Computed values

compound, symmetry, case, functional, remark, engineering strain at the peak of the tensile stress–strain curve [%]
C, P63/mmc, "graphitic structure, in tension along [2-1-10], other stresses relaxed", optB88-vdW, not checked against measurements, 27.5
aluminum oxide, "R-3c, #167", "corundum phase, under uniaxial tensile stress in the [2-1-13] direction", r²SCAN, not checked against measurements, 10
germanium, "Fd-3m, #227", "stretched along [100], otherwise unconstrained", r²SCAN, not checked against measurements, 25
tantalum metal, "Im-3m, #229", "stretched along [210], otherwise unconstrained", r²SCAN, not checked against measurements, 17.5
tantalum mononitride, "Fm-3m, #225", "stretched along [111], otherwise unconstrained", RPBE, "not checked against measurements; in r2SCAN the structure is unstable, or nearly so, even before it's strained; another distortion may set in much earlier; earlier instabilities weren't tested", 50
gallium(III) arsenide, "F-43m, #216", "stretched along [221], otherwise unconstrained", GGA-PBEsol, not checked against measurements, 20